With DFT-r2SCAN, we obtain for Sr2Ag3ZnIn4 [No. 115] an intensity reflection coefficient at 450 nm of 50 %, an intensity reflection coefficient at 550 nm of 72 %, an intensity reflection coefficient at 633 nm of 70 % and an intensity reflection coefficient at 650 nm of 71 %.

Calculations on NbW [No. 65] with DFT-r2SCAN yield an intensity reflection coefficient at 450 nm of 56 %, an intensity reflection coefficient at 550 nm of 58 %, an intensity reflection coefficient at 633 nm of 60 % and an intensity reflection coefficient at 650 nm of 61 %.

With DFT-r2SCAN, we obtain for Ba5YO6 [No. 12] an intensity reflection coefficient at 450 nm of 8 %, an intensity reflection coefficient at 550 nm of 4 %, an intensity reflection coefficient at 633 nm of 2 % and an intensity reflection coefficient at 650 nm of 2 %.

With DFT-r2SCAN, we obtain for Sc3TiPt12 [P4/mmm] an intensity reflection coefficient at 450 nm of 61 %, an intensity reflection coefficient at 550 nm of 60 %, an intensity reflection coefficient at 633 nm of 56 % and an intensity reflection coefficient at 650 nm of 56 %.

Calculations on Sr3Ni4P4 [Immm] with DFT-r2SCAN yield an intensity reflection coefficient at 450 nm of 38 %, an intensity reflection coefficient at 550 nm of 38 %, an intensity reflection coefficient at 633 nm of 44 % and an intensity reflection coefficient at 650 nm of 45 %.

With DFT-r2SCAN, we obtain for Sr2NiRh3Sn4 [No. 115] an intensity reflection coefficient at 450 nm of 46 %, an intensity reflection coefficient at 550 nm of 57 %, an intensity reflection coefficient at 633 nm of 60 % and an intensity reflection coefficient at 650 nm of 60 %.

With DFT-r2SCAN, we obtain for Ag6ZnGa8 [No. 148] an intensity reflection coefficient at 450 nm of 76 %, an intensity reflection coefficient at 550 nm of 75 %, an intensity reflection coefficient at 633 nm of 76 % and an intensity reflection coefficient at 650 nm of 76 %.

Calculations on Cu2HgGeTe2Se2 [No. 5] with r²SCAN+rVV10 yield an intensity reflection coefficient at 450 nm of 31 %, an intensity reflection coefficient at 550 nm of 32 %, an intensity reflection coefficient at 633 nm of 32 % and an intensity reflection coefficient at 650 nm of 33 %.

With DFT-r2SCAN, we obtain for Ca2Pt2Ga3Ge [No. 8] an intensity reflection coefficient at 450 nm of 49 %, an intensity reflection coefficient at 550 nm of 49 %, an intensity reflection coefficient at 633 nm of 52 % and an intensity reflection coefficient at 650 nm of 54 %.

Calculations on Ba2Pd3AuGe4 [No. 115] with DFT-r2SCAN yield an intensity reflection coefficient at 450 nm of 40 %, an intensity reflection coefficient at 550 nm of 59 %, an intensity reflection coefficient at 633 nm of 64 % and an intensity reflection coefficient at 650 nm of 65 %.

With DFT-r2SCAN, we obtain for Sr2Au4Ga3Sb [No. 115] an intensity reflection coefficient at 450 nm of 54 %, an intensity reflection coefficient at 550 nm of 62 %, an intensity reflection coefficient at 633 nm of 63 % and an intensity reflection coefficient at 650 nm of 63 %.

With DFT-r2SCAN, we obtain for Zn3Ga3Al [No. 148] an intensity reflection coefficient at 450 nm of 90 %, an intensity reflection coefficient at 550 nm of 89 %, an intensity reflection coefficient at 633 nm of 88 % and an intensity reflection coefficient at 650 nm of 88 %.